[DFT (PBEsol)] pyrite-type PtP₂, +3% (001) biaxial strain, out-of-plane dimension fixed (remark: without LO-TO splitting): ω_max(Γ) = 463 cm^-1
[optB88-vdW] hexagonal HfCoB (#189): atomic volume = 12 A^3/atom
[DFT (PBEsol)] monoclinic HfSn₃O₈ (#6): ΔE_f = -2.2 eV atom⁻¹
[PBE+U] monoclinic K₃GdF₆ (#14): magnetic moment per atom = 0.7 μB per atom
[DFT (PBE)] orthorhombic Sc₃Cr₂Si₃ (#63): magnetic moment per atom = 0.5 μB per atom
[DFT (PBEsol)] triclinic ordered Sn₀.₂₅Si₀.₅Ge₀.₂₅O₂ (#2): ΔE_f = -2.2 eV atom⁻¹
[r2SCAN+D3(BJ)] tetragonal SrPbBr₄ (#129): a-axis lattice constant = 5.700 Å, cell parameter along the c axis = 11.80 Å, mass density = 5.325 g cm⁻³, average nearest-neighbour interatomic distance = 2.989 Å, d_min(Pb–first shell) = 2.796 Å, first-shell Pb bond distance (max.) = 2.964 Å
[PET-OMat-S (machine-learned potential)] Au2Cu2SnSb (I4mm): lowest ω_opt(Γ) (< 0 if imaginary) = 26.72 cm^-1
[DFT (PBE)] rhombohedral ordered Na₀.₅Li₀.₅TaO₃ (#146) (remark: doubtful): electron band mass = 2.61 mₑ
[DFT (PBEsol)] hexagonal MnZnS₂ (#187): mass density = 3.944 g cm⁻³, average nearest-neighbour interatomic distance = 2.363 Å, a-axis lattice constant = 4.093 Å, cell parameter along the c axis = 5.352 Å, average distance from the S site to its 5 nearest neighbors = 2.488 Å
[vdW-DF-cx] hexagonal ordered Hf₀.₅Zr₀.₅N (#187) (remark: doubtful: it includes the strain energy of another functional's geometry): ΔE_f = -2.1 eV atom⁻¹
[PET-MAD-S 1.6 (machine-learned potential)] orthorhombic ordered Hf₀.₇₅Zr₀.₂₅O₂ (#25), -0.8% equibiaxial strain in (100): energy difference ΔE with respect to the unstrained lattice = 1.355 meV/atom, half-trace of the in-plane stress tensor (compression negative) = -2.527 GPa
[DFT (PBEsol)] hexagonal Ca₃FeN₃ (#176), +0.5% equibiaxial strain in (0001): magnetic moment per atom = 0.0 μB per atom
[r2SCAN+rVV10] tetragonal HfSn₃Se₈ (#115) (remark: doubtful: the average over energy may be far from the value at the Fermi level itself, and can even change the other way): density of states within about 0.4 eV of the Fermi energy = 0.197 states/eV per atom
[DFT (PBEsol)] trigonal Sn₂Si₄C₅Ge (#156), +3.6% equibiaxial strain in (101̄0): atomic volume = 14 A^3/atom
[DFT (PBE)] TlGaSe2, sheet (remark: doubtful): ionization potential = 5.1 eV